| compound | symmetry | case | theory | result |
|---|---|---|---|---|
| V<sub>2</sub>B | No. 140 | - | PBEsol+DMFT | largest lasting moment of a d shell in the paramagnet 0.114 μB; largest instantaneous moment of a d shell 1.810 μB; mass enhancement of the quasiparticles 1.216 |
| delafossite PdCoO2 | R-3m | +1.2% biaxial strain in the (0001) plane | PBEsol+DMFT | largest lasting moment of a d shell in the paramagnet 0.076 μB; largest instantaneous moment of a d shell 1.038 μB; mass enhancement of the quasiparticles 1.237 |
| AuCoPd<sub>2</sub>As<sub>2</sub> | No. 115 | - | PBEsol+DMFT | largest lasting moment of a d shell in the paramagnet 0.602 μB; largest instantaneous moment of a d shell 1.546 μB; mass enhancement of the quasiparticles 1.508 |
| Rh2Sn3Pb | Fmm2 | - | PBEsol+DMFT | largest lasting moment of a d shell in the paramagnet 0.041 μB; largest instantaneous moment of a d shell 1.156 μB; mass enhancement of the quasiparticles 1.068 |
| TiGe2 | I4/mmm | - | PBEsol+DMFT | largest lasting moment of a d shell in the paramagnet 0.222 μB; largest instantaneous moment of a d shell 1.647 μB; mass enhancement of the quasiparticles 1.158 |
| TaRu<sub>5</sub>Si<sub>4</sub> | No. 123 | - | PBEsol+DMFT | largest lasting moment of a d shell in the paramagnet 0.038 μB; largest instantaneous moment of a d shell 1.440 μB; mass enhancement of the quasiparticles 1.062 |
| Y<sub>2</sub>Ru<sub>4</sub>Ge<sub>2</sub>AsP | No. 38 | - | PBEsol+DMFT | largest lasting moment of a d shell in the paramagnet 0.041 μB; largest instantaneous moment of a d shell 1.446 μB; mass enhancement of the quasiparticles 1.076 |
| B2 TiCo | No. 221 | +3% biaxial strain in the (110) plane, other dimensions held | PBEsol+DMFT | largest lasting moment of a d shell in the paramagnet 0.556 μB; largest instantaneous moment of a d shell 1.630 μB; mass enhancement of the quasiparticles 1.825 |
| Hf<sub>2</sub>Mn<sub>3</sub>Fe | No. 166 | +2% uniaxial strain along [0001] | PBEsol+DMFT | largest lasting moment of a d shell in the paramagnet 0.755 μB; largest instantaneous moment of a d shell 2.155 μB; mass enhancement of the quasiparticles 1.785 |
| Ti<sub>2</sub>Ir | No. 140 | - | PBEsol+DMFT | largest lasting moment of a d shell in the paramagnet 0.198 μB; largest instantaneous moment of a d shell 1.606 μB; mass enhancement of the quasiparticles 1.206 |
| La2Pd2Ge | Immm | - | PBEsol+DMFT | largest lasting moment of a d shell in the paramagnet 0.000 μB; largest instantaneous moment of a d shell 0.750 μB; mass enhancement of the quasiparticles 1.008 |
| AlRu | P21/m | on the lattice of AlCu | PBEsol+DMFT | largest lasting moment of a d shell in the paramagnet 0.150 μB; largest instantaneous moment of a d shell 1.415 μB |
| VWP2 | Pmc21 | - | PBEsol+DMFT | largest lasting moment of a d shell in the paramagnet 0.237 μB; largest instantaneous moment of a d shell 1.852 μB; mass enhancement of the quasiparticles 1.183 |
| dimolybdenum trioxide | No. 167 | +1% uniaxial strain along [11-20] | PBEsol+DMFT | largest lasting moment of a d shell in the paramagnet 0.073 μB; largest instantaneous moment of a d shell 1.628 μB; mass enhancement of the quasiparticles 1.143 |
| HfSc<sub>2</sub>Mn<sub>3</sub>Ge<sub>3</sub> | No. 38 | - | PBEsol+DMFT | largest lasting moment of a d shell in the paramagnet 2.950 μB; largest instantaneous moment of a d shell 3.263 μB |
| MgLaNi<sub>2</sub>As<sub>2</sub> | No. 164 | - | PBEsol+DMFT | largest lasting moment of a d shell in the paramagnet 0.076 μB; largest instantaneous moment of a d shell 0.940 μB; mass enhancement of the quasiparticles 1.253 |